First-principles data

Task: estimate the r²SCAN result for Mn3FeCo4 (space group P4/mmm, no. 123).
Answer: minimum plasma energy ħω_p over all directions 4.01 eV, largest plasma energy ħω_p along any direction 4.05 eV, plasma frequency along the a axis 4.01 eV, b-axis plasma frequency 4.01 eV, ωp,c 4.05 eV and rms group velocity of electrons at the Fermi energy 3.40 10⁵ m/s